DFT results

r2SCAN+rVV10 predicts that hexagonal cadmium(II) chloride in #186 has an incompressibility of 23 GPa.
DFT (PBE) gives hexagonal NaTe in #194 a volume of 33 Å3/atom.
r2SCAN+U+rVV10 predicts that orthorhombic MnCrCl4 in #43 has a theoretical density of 3.12 g/cc and a decomposition energy (negative if stable) of 18 meV/atom.
As measured, CoSi2 (Fm-3m) has a cohesive energy of 341.1 kcal/mol, or 4.931 eV per atom (latent heat of sublimation). the RPA on formation and cohesion (on PBEsol's orbitals) gives fluorite-type CoSi2 in Fm-3m a cohesive energy E_coh from ACFDT-RPA of 4.67 eV/atom.
DFT (PBE) gives tetragonal MgGa4 in #87 a net magnetization of 0.0 Bohr magnetons per atom.
r2SCAN meta-GGA gives trigonal BaSi2S5 in #157 an enthalpy of formation of -1.2 eV/atom.
r2SCANh predicts that monoclinic BeClF in #9 has a computed E_g^dir of 8.12 eV, a theoretical density of 1.95 g/cc and a decomposition energy (negative if stable) of 33 meV/atom.
Measurements on HfO2 (phase not stated) find a band gap of 5.9 eV. r2SCAN meta-GGA predicts that tetragonal hafnium dioxide in #137 (spin polarization neglected) has a computed band gap of 5.3 eV.
r2SCAN+rVV10 gives triclinic K2Tl8Se5 in #1 an enthalpy of formation of -0.6 eV/atom.
r2SCAN+rVV10 predicts that orthorhombic tribromofluoromethane in #62 has a theoretical density of 3.56 g/cc, a decomposition energy (negative if stable) of 198 meV/atom and an atomization energy per atom of 2.92 eV/atom.
r2SCAN+U predicts that MnAuF5 in Cm has a volume of 18 Å3/atom.
r2SCAN+U+rVV10 predicts that orthorhombic TlFeBr3 in #74 has a volume of 28 Å3/atom.
r2SCAN+rVV10 predicts that tetragonal Li2GaAlTe4 in #82 has a computed band gap of 2.0 eV.
r2SCAN+rVV10 predicts that orthorhombic Ni3UO6 in #36 has an enthalpy of formation of -2.0 eV/atom.
r2SCAN meta-GGA predicts that LiCeMgHg in F-43m has a volume of 24 Å3/atom.
r2SCAN+rVV10 predicts that monoclinic TlAu2SeBr in #11 has a net magnetization of 0.0 Bohr magnetons per atom.
DFT (PBE) predicts that tetragonal CsGaS2 in #122 has a theoretical density of 3.74 g/cc, a decomposition energy (negative if stable) of 77 meV/atom and an atomization energy per atom of 3.36 eV/atom.
G0W0 with spin-orbit coupling gives tetragonal FrIO4 in #88 a computed band gap of 6.1 eV.
DD-r2SCANH predicts that trigonal MgBe2N2 in #164 has a computed band gap of 6.4 eV.
HSE06 hybrid DFT predicts that tetragonal K2PtF4 in #123 has a computed E_g^dir of 3.67 eV.
diffusion Monte Carlo on cohesion (with LDA's fixed nodes) predicts that Mg3AlN3 in P2/m has an E_coh (DMC) of 4.32 eV/atom.
r2SCAN+rVV10 predicts that rhombohedral MgVI4 in #166 has a volume of 33 Å3/atom.
r2SCAN meta-GGA gives monoclinic CsCoO2 in #9 a theoretical density of 5.20 g/cc, a decomposition energy (negative if stable) of 43 meV/atom and an atomization energy per atom of 4.18 eV/atom.
r2SCAN+U gives orthorhombic copper(II) dichromate in #63 a theoretical density of 2.97 g/cc and a decomposition energy (negative if stable) of 15 meV/atom.